Computed values

Cd2Hg2ZnS5 (I-4m2), (100) surface, 6.1 Å film by HSE → ionization energy 6.20 eV